At the DFT (r2SCAN) level, As2CuMg2O8 [P-1, no. 2] shows an electron band mass of 20.00 m0.
At the r2SCAN+rVV10 level, C6H2Ag2N2O4 [P4_3, no. 78] shows an electron band mass of 7.00 m0.
At the r2SCAN+rVV10 level, Cd4PoSe3 [Pmm2, no. 25] shows an electron band mass of 0.06 m0.
According to r2SCAN+rVV10, C17H9ClN2O2 [P-1] has an electron band mass of 8.90 m0.